Calculated properties

compound, theory, remark, result
"ZnWO4 (010) on ScAlN2 (010) [wurtzite (10-10)], coincidence cell 2", r2SCAN+rVV10 with HSE06 band edges, -, valence-band offset (ZnWO4 minus ScAlN2) -2.83 eV; conduction-band offset (ZnWO4 minus ScAlN2) -2.69 eV
Cs2O (10-14) covered by BiOI (001), r2SCAN+rVV10, -, W_sep 0.461 J/m2; shortest distance across the interface 3.71 Å; interface dipole barrier 2.57 eV
Sr2Nb2O7 (010) covered by GaF3 (10-14), r2SCAN+rVV10, -, W_sep 1.02 J/m2; shortest distance across the interface 1.99 Å; interface dipole barrier 3.52 eV
P42/mnm GeO2(100) on F-43m LiZnN(110), r2SCAN+rVV10, -, W_sep 0.709 J/m2; shortest distance across the interface 1.83 Å; interface dipole barrier 1.82 eV
PrH2 (111) on MgBr2 (0001), r2SCAN+rVV10 with HSE06 band edges, this method failed a lab check: a barrier's change between two metals on one substrate; 4f levels left out, n-type Schottky barrier height 0.0219 eV; p-type Schottky barrier height 5.44 eV
YOBr on SnS, r2SCAN+rVV10 with HSE06 band edges, this method failed a lab check: barrier for holes, valence-band offset (SnS minus YOBr) 3.01 eV
InSe (0001) (P-6m2) covered by CsPbF3 (100), r2SCAN+rVV10, -, W_sep 0.204 J/m2; shortest distance across the interface 3.34 Å; interface dipole barrier -0.363 eV
I-42d SiO2(001) on Fm-3m PbSe(100), r2SCAN+rVV10 with HSE06 band edges, -, valence-band offset (SiO2 minus PbSe) -4.40 eV; conduction-band offset (SiO2 minus PbSe) 3.12 eV
Y2Si2O7 (110) on CaGe2O5 (10-1), r2SCAN+rVV10 with HSE06 band edges, -, valence-band offset (Y2Si2O7 minus CaGe2O5) -0.205 eV; conduction-band offset (Y2Si2O7 minus CaGe2O5) 1.74 eV
ZrRh3 (111) covered by NbSb2 (10-1), r2SCAN+rVV10, -, W_sep 2.63 J/m2; shortest distance across the interface 2.50 Å; work function of NbSb2 minus that of ZrRh3 0.342 eV
"Cmcm Sr3Sn2O7(100) on Pm-3m SrTiO3(110), fit 3", r2SCAN+rVV10 with HSE06 band edges, -, valence-band offset (Sr3Sn2O7 minus SrTiO3) -0.858 eV; conduction-band offset (Sr3Sn2O7 minus SrTiO3) -0.0635 eV
Ag (110) on YScO3 (001), r2SCAN+rVV10 with HSE06 band edges, this method failed a lab check: a barrier's change between two metals on one substrate, n-type Schottky barrier height 3.74 eV; p-type Schottky barrier height 2.56 eV
interface between Ag (001) and WO3 (010), r2SCAN+rVV10, -, equilibrium interface separation deq 1.73 Å
cubic ZrO2 (110) on SrMg2As2 (10-11), r2SCAN+rVV10 with HSE06 band edges, -, valence-band offset (ZrO2 minus SrMg2As2) -3.60 eV; conduction-band offset (ZrO2 minus SrMg2As2) -0.459 eV
vertical InOCl/SiH heterostructure of monolayers, r2SCAN+rVV10 with HSE06 band edges, this method failed a lab check: barrier for holes, valence-band offset (SiH minus InOCl) 3.17 eV
Al4CO4 (110) on rhombohedral Al2O3 (01-12), r2SCAN+rVV10 with HSE06 band edges, -, valence-band offset (Al4CO4 minus Al2O3) 1.35 eV; conduction-band offset (Al4CO4 minus Al2O3) -1.64 eV
BaCu2O2 (100) covered by InGaN2 (010) [wurtzite (10-10)], r2SCAN+rVV10, -, W_sep 1.51 J/m2; shortest distance across the interface 1.88 Å; interface dipole barrier 1.09 eV
SrZrO3/Ba0.5Sr0.5Zr0.5Hf0.5O3 on La0.5Bi0.5LuO3(001), a dielectric-dependent hybrid + spin-orbit coupling, -, valence-band offset (SrZrO3 minus Ba0.5Sr0.5Zr0.5Hf0.5O3) -0.0943 eV; calculated band gap of SrZrO3 5.86 eV; calculated band gap of Ba0.5Sr0.5Zr0.5Hf0.5O3 5.71 eV
a-SiO2/a-HfO2 interface with Ra–Sc oxide interlayer (cation ratio 75:25), DFT (r2SCAN), a learned potential made the glass, ΔVt -1.03 V; thickness increase 3.30 Å; energy per cation relative to the crystalline oxide -0.939 eV
"InGaP2 (100) [zincblende (110)] on SrTiO3 (100), coincidence cell 4", r2SCAN+rVV10 with HSE06 band edges, -, valence-band offset (InGaP2 minus SrTiO3) 2.11 eV; conduction-band offset (InGaP2 minus SrTiO3) 0.560 eV
YIn0.75Sc0.25O3/Sr0.5Ba0.5TiO3 heterojunction on Sr0.5Ba0.5TiO3(001), a dielectric-dependent hybrid + spin-orbit coupling, this method failed a lab check: barrier for electrons, conduction-band offset (Sr0.5Ba0.5TiO3 minus YIn0.75Sc0.25O3) -1.99 eV
Sn on GaP(110), r2SCAN with HSE06 band edges, this method failed a lab check: a barrier's change between two contacts on one III–V crystal; this method failed a lab check: a barrier's change between two nitrides or other such compounds on Si or Ge, n-type Schottky barrier height 1.34 eV; p-type Schottky barrier height 0.893 eV
Pn-3m Cu2O(110) on F-43m CdS(110), r2SCAN+rVV10 with HSE06 band edges, -, valence-band offset (Cu2O minus CdS) 0.790 eV; conduction-band offset (Cu2O minus CdS) 0.632 eV
P-62m TaN(10-11) on P42/nmc HfO2(100), r2SCAN+rVV10, -, shortest distance across the interface 1.90 Å; interface dipole barrier 1.27 eV
"TaAs2 (100) covered by As (0001), coincidence cell 3", r2SCAN+rVV10, -, W_sep 1.17 J/m2; shortest distance across the interface 2.53 Å; work function of As minus that of TaAs2 -0.212 eV
bilayer TaNi2Se3, r2SCAN+rVV10, -, out-of-plane interlayer stiffness 64.9 GPa/nm; tangential stiffness 13.9 GPa/nm; interlayer gap between outermost atomic planes 2.84 Å
"LiC (011) on BaSnO3 (100), coincidence cell 2", r2SCAN+rVV10 with HSE06 band edges, -, valence-band offset (LiC minus BaSnO3) 0.105 eV; conduction-band offset (LiC minus BaSnO3) 2.16 eV
Mg2Ge (111) covered by Sb (0001), r2SCAN+rVV10, -, shortest distance across the interface 2.90 Å; interface dipole barrier 1.29 eV
cubic ZnS (100) on K3OI (100), r2SCAN+rVV10 with HSE06 band edges, -, valence-band offset (ZnS minus K3OI) 0.0927 eV; conduction-band offset (ZnS minus K3OI) 1.14 eV
"KNbO3 (100) covered by Al (100), coincidence cell 2", r2SCAN+rVV10, -, shortest distance across the interface 1.78 Å; interface dipole barrier 2.21 eV
Y (10-10)/WSSe monolayer (S side down), r2SCAN+rVV10, the sheet didn't stay whole, rigid work of separation 2.38 J/m2; interfacial separation d_int 1.93 Å; contact work function 3.49 eV; change in vacuum level upon adsorption of the 2D material 0.770 eV
Pd4Se (001) on SiC (110) (F-43m), r2SCAN+rVV10 with HSE06 band edges, this method failed a lab check: a barrier's change between two metals on one substrate, n-type Schottky barrier height 0.917 eV; p-type Schottky barrier height 1.31 eV